{"compound": "ordered AgI0.75Cl0.25", "space_group": "#221", "method": "PBEsol", "bulk elastic modulus [GPa]": 49}
{"compound": "Sc2InYN4", "space_group": "Cmmm", "method": "LDA", "bulk elastic modulus [GPa]": 205}
{"compound": "Ti2W4CN5", "space_group": "P3m1", "method": "PET-OMat-S (machine-learned potential)", "bulk elastic modulus [GPa]": 317}
{"compound": "WRu2Pd", "space_group": "P4/mmm", "method": "SevenNet-0 (machine-learned potential)", "bulk elastic modulus [GPa]": 301}
{"compound": "RuBaN", "space_group": "#131", "method": "PBEsol", "bulk elastic modulus [GPa]": 104}
{"compound": "Ir3CoTi4La2", "space_group": "#38", "method": "PBEsol", "bulk elastic modulus [GPa]": 138}
{"compound": "Ga6AgBa", "space_group": "#123", "method": "PBEsol", "bulk elastic modulus [GPa]": 62}
{"compound": "Al3TiN4", "space_group": "#221", "method": "r2SCAN", "bulk elastic modulus [GPa]": 276}